Simulation summary

* SrPd2Ga in R-3m: MACE-MPA-0 (machine-learned potential) C44 15.76 GPa, polycrystalline Poisson's ratio ν (Hill average) 0.306, longitudinal sound speed in the polycrystalline material 3.420 km s⁻¹, polycrystalline transverse sound velocity 1.808 km s⁻¹, Debye temperature ΘD from the average sound velocity 213.1 K
* Mg6In2C in P4/mmm: GGA-PBEsol C44 44.24 GPa, polycrystalline Poisson's ratio ν (Hill average) 0.208, longitudinal sound speed in the polycrystalline material 5.299 km s⁻¹, polycrystalline transverse sound velocity 3.218 km s⁻¹, Debye temperature ΘD from the average sound velocity 391.9 K
* CdMnP in P4/nmm: MACE-MPA-0 (machine-learned potential) (remark: doubtful: it relaxed to a cell whose proportions differ from the given one's by over 8%) C44 9.00 GPa, polycrystalline Poisson's ratio ν (Hill average) 0.390, longitudinal sound speed in the polycrystalline material 3.730 km s⁻¹, polycrystalline transverse sound velocity 1.583 km s⁻¹, Debye temperature ΘD from the average sound velocity 213.1 K
* ordered Cd0.8Hg0.2S in I-4m2: SevenNet-l3i5 (machine-learned potential) C44 21.58 GPa, polycrystalline Poisson's ratio ν (Hill average) 0.368, longitudinal sound speed in the polycrystalline material 3.782 km s⁻¹, polycrystalline transverse sound velocity 1.729 km s⁻¹, Debye temperature ΘD from the average sound velocity 194.8 K
* TiNiSb in P63mc: PET-OMat-S (machine-learned potential) C44 60.38 GPa, polycrystalline Poisson's ratio ν (Hill average) 0.291, longitudinal sound speed in the polycrystalline material 5.022 km s⁻¹, polycrystalline transverse sound velocity 2.725 km s⁻¹, Debye temperature ΘD from the average sound velocity 354.4 K
* Ta2Pt in I4/mcm: EAM (force field) C44 66.27 GPa, polycrystalline Poisson's ratio ν (Hill average) 0.361, longitudinal sound speed in the polycrystalline material 3.979 km s⁻¹, polycrystalline transverse sound velocity 1.854 km s⁻¹, Debye temperature ΘD from the average sound velocity 238.1 K
* Mg2SnS3 in P-3m1: PET-OMAD-S (machine-learned potential) C44 48.98 GPa, polycrystalline Poisson's ratio ν (Hill average) 0.252, longitudinal sound speed in the polycrystalline material 5.777 km s⁻¹, polycrystalline transverse sound velocity 3.325 km s⁻¹, Debye temperature ΘD from the average sound velocity 408.2 K
* HfPd2Mn in I4/mmm: GGA-PBEsol (remark: doubtful: differences from other cells or methods may come from unequal k-meshes, smearings or other settings) C44 91.00 GPa
* Pb3GeS4 in R-3m: PET-MAD-S 1.6 (machine-learned potential) C44 45.45 GPa, polycrystalline Poisson's ratio ν (Hill average) 0.282, longitudinal sound speed in the polycrystalline material 3.792 km s⁻¹, polycrystalline transverse sound velocity 2.091 km s⁻¹, Debye temperature ΘD from the average sound velocity 237.1 K
* YCuIn5 in P4/mmm: SevenNet-l3i5 (machine-learned potential) C44 6.23 GPa, polycrystalline Poisson's ratio ν (Hill average) 0.426, longitudinal sound speed in the polycrystalline material 2.929 km s⁻¹, polycrystalline transverse sound velocity 1.053 km s⁻¹, Debye temperature ΘD from the average sound velocity 123.6 K
* AgCaCoH6 in F-43m: LDA C44 43.62 GPa, polycrystalline Poisson's ratio ν (Hill average) 0.274, longitudinal sound speed in the polycrystalline material 5.190 km s⁻¹, polycrystalline transverse sound velocity 2.897 km s⁻¹, Debye temperature ΘD from the average sound velocity 480.5 K
* Sn6S5Se in P-3m1: MACE-MPA-0 (machine-learned potential) C44 33.24 GPa, polycrystalline Poisson's ratio ν (Hill average) 0.336, longitudinal sound speed in the polycrystalline material 4.010 km s⁻¹, polycrystalline transverse sound velocity 1.994 km s⁻¹, Debye temperature ΘD from the average sound velocity 226.1 K